4H-SiC, (C_{i} + C_{Si}) complex, 4H polytype, charge -1, spin 1/2, on the quasi-cubic site of Si, about Cs symmetry, nucleus: C with 1 C at 1.54 Å and 3 Si at 1.88 to 1.99 Å, 1.54 Å from the atom with the most spin by DFT-HSE06 => A(¹³C) principal value (smallest in magnitude) -16.1 MHz, principal ¹³C hyperfine coupling constant of intermediate magnitude -21.7 MHz, A(¹³C) principal value (largest in magnitude) -24.0 MHz, core-polarization correction to the ¹³C Fermi-contact hyperfine coupling 0.63 MHz